First-principles data

DFT (r2SCAN) predicts that a neutral Sr vacancy (site 2 of 5) in Sr14CaMg [P4/mmm] (32-atom cell, from the pure elements) has a formation energy of 1.1 eV.
DFT (r2SCAN) predicts that a neutral Br vacancy (10-fold site) in RaSrBr4 [R-3m] (24-atom cell, from the pure elements) has a formation energy of 4.4 eV.
HSEsol predicts that Ti4SiC2S [P-6m2] has an electronic density of states near the Fermi level (within about 0.2 eV) of 0.308 states/eV per atom.
DFT (LDA) predicts that Ba2PbSrO4 [Cmmm] has a formation energy from the elements of -2.5 eV atom⁻¹.
hybrid DFT (HSE06) gives the (100) Cs2TiClBr5 surface [I4mm] (3.7 Å film) an EA of 4.0 eV.
DFT (r2SCAN) predicts that W3RhB3 [Cmcm] has a unit-cell edge length a of 3.194 Å, a unit cell dimension b of 8.636 Å and a lattice constant c of 11.08 Å.
DFT (r2SCAN) predicts that the (110) Nb2Mo2CN3 surface [P2/m] (7.6 Å film) has a mean distance to the closest neighbouring atom of 2.112 Å, a film thickness (nucleus to nucleus) of 6.488 Å and a smallest interatomic separation of 2.049 Å.
optB88-vdW gives CdHgOSe [Pca21] an electronic density of states near the Fermi level (within about 0.4 eV) of 0.249 states/eV per atom.
MACE-MPA-0 (machine-learned potential) predicts that Cl substituting for N in Zr4AlN2 [Cmcm] (1 in 8) has a substitutional energy of 2.7 eV.
DFT (r2SCAN) predicts that the C_{N} defect (site 1 of 8) in TiMo3N4 [P3m1] (4.17% C) has a unit-cell edge length a of 2.851 Å, a lattice constant c of 22.52 Å, a mean distance between the dopant and its 6 nearest neighbours of 2.170 Å and a ΔV/V (per-atom volumes) of 0.154 %.
HSE12s predicts that the In_{Ti} defect (site 1 of 6) in Ti5O9 [P-1] (1 in 10) has a total spin moment per cell of 3 Bohr magnetons and a maximum site-projected spin moment of 0.649 Bohr magnetons.
DFT (PBEsol) predicts that the (001) NiCu3 surface [Pmmn] (12.9 Å film) has a workfunction of 4.9 eV.
hybrid DFT (HSE06) gives BaPbAl4S8 [P422] a formation energy from the elements of -1.3 eV atom⁻¹.
PBEsol+DMFT predicts that Ni3AgC [Pm-3m] has a largest paramagnetic-state d-shell local moment at long times of 0.136 Bohr magnetons, a largest instantaneous d-electron local moment of 1.046 Bohr magnetons and a m*/m_band of 1.457.
PET-OMat-S (machine-learned potential) predicts that MgLi2SiSe4 [I-42m] has a bulk modulus B0 of 35 GPa.
DFT (r2SCAN) gives the Br_{O} defect (4-fold site) in Zn3V2O8 [Cmce] (1 in 16) a total spin moment per cell of 1 Bohr magnetons and a maximum site-projected spin moment of 0.758 Bohr magnetons.
LDA (VWN) predicts that the (110) ScNi5Al4 surface [P4/mmm] (4.1 Å film) (remark: doubtful) has an electronic density of states near the Fermi level (within about 0.2 eV) of 0.566 states/eV per atom.
DFT (r2SCAN) gives the neutral Ge_{Cu} defect (4-fold site) in Y2Cu3GaGe4 [P-4m2] (30-atom cell) an average nearest-neighbor outward relaxation at the defect site of 0.086 Å and a maximum host-atom displacement of 0.124 Å.
DFT (PBEsol) gives the neutral La_{i} defect in La3Pt2Cu2Ge4 [Immm] (33-atom cell, from the pure elements) a formation energy of 2.4 eV.
DFT (PBEsol) predicts that Hf2WTiC4 [R3m] (remark: without LO-TO splitting) has a highest Γ-point phonon frequency of 712 1/cm.
DFT (PBEsol) predicts that the (110) surface of Rh8Cu [I4/mmm] (22.6 Å film) has a specific surface energy of 2.8 J m-2.
DFT (LDA) gives the (001) V surface [Pm-3n] (11.2 Å film) a workfunction of 4.5 eV. In experiments on V (Im-3m), the work function is 4.11 eV (approximate, photoelectric threshold).
DFT (r2SCAN) predicts that BiAs3Se3O4 [Amm2] has an average volume per atom of 17 Å³/atom.
DFT (r2SCAN) gives Ta substituting for Hf in HfPtGa [P-62c] (1 in 12) a unit-cell edge length a of 7.100 Å, a lattice constant c of 7.051 Å, a mean distance between the dopant and its 15 nearest neighbours of 3.071 Å and a ΔV/V (per-atom volumes) of -0.540 %.
rev-vdW-DF2 gives a sheet of Sr2FeO3Br [P4/nmm] (1 layer) an electronic density of states near the Fermi level (within about 0.2 eV) of 0.435 states/eV per atom, a spin polarisation in the vicinity of the Fermi level of -78.39 % and a maximum site-projected spin moment of 3.409 Bohr magnetons.
DFT (PBEsol) gives the neutral V_{Au} defect (site 6 of 7) in MnAu14Ge [Amm2] (32-atom cell, from the pure elements) a formation energy of 0.7 eV.
hybrid DFT (HSE06) gives the (101) surface of LaSc5Zn4 [P4/mmm] (9.8 Å film) (remark: doubtful: it includes the strain energy of another functional's geometry) a specific surface energy of 1.4 J m-2.
DFT (PBEsol) gives K2Zn2ScInCl12 [C2] (remark: doubtful) a hole effective mass mh* harmonically averaged over directions of 4.087 m0.
BLYP predicts that the (11-20) NiSnSb2 surface [P3m1] (4.1 Å film) has a specific surface energy of 0.3 J m-2.
DFT (PBEsol) gives the (100) surface of Hg2SeTe [Pmn21] (6.7 Å film) an ionization potential (IP) of 5.1 eV.
rev-vdW-DF2 predicts that SnGeS2SeTe [P1] has an average volume per atom of 25 Å³/atom.
r²SCAN+rVV10 gives the Zn_{Si} defect in Lu2SiO5 [P2_1/c] (1 in 4) a total spin moment per cell of 2 Bohr magnetons and a maximum site-projected spin moment of 0.532 Bohr magnetons.